Computed values

Crystal, Case, Functional, Remark, Result
Ge–Sn bond oxidation in GeF₃-SnH₃ (GeSn cluster model) by aqueous H₂O₂, "3 further explicit waters, etchant at 1 mol/L, multistep oxidation", r²SCAN-D4/SMD//B3LYP-D4, this method missed its lab check; the change with temperature is unreliable, "log10 of the Eyring rate per bond in s⁻¹ (80 °C, 1 mol/L of etchant) 0.7"
a-Si₃N₄ surface bearing 4.3 NH₂ groups and 4.3 NH groups per nm², "reaction [C7H5O2]* + HfCl4 → Cl* + [C7H5O2]HfCl3 at a full inhibitor layer of benzoic acid (bound by PhCOOH + NH2* → C7H5O2* + NH3; 4.3 per nm²), 1.16 nm² cell", optB88-vdW//r²SCAN+rVV10, not checked against measurements; a higher saddle may lie on the way; its edge-sharing tetrahedra may be unusually reactive; one patch of a glass that a learned potential made; the slab has a lower form, transition-state energy (relative to the separated reactants) 2.42 eV; activation barrier (from the adsorbed state) 2.96 eV
homogeneous gas-phase protolytic reaction between SiH(CH₃)₃ and HI producing SiI(CH₃)₃ and H₂, -, PBE0-D3(BJ)//ωB97X-D3(BJ), the same calculation in ωB97M-V missed its lab check on activation energies, "activation enthalpy at 298 K (from separated reactants, singlet path) 102.6 kJ/mol"
electron-attachment-induced fragmentation of vapor-phase AsO₂Cl into AsO₂⁻ and neutral Cl, -, B2GP-PLYP-D3(BJ)//ωB97X-D3(BJ), not checked against measurements, thermochemical threshold energy at 0 K -0.96 eV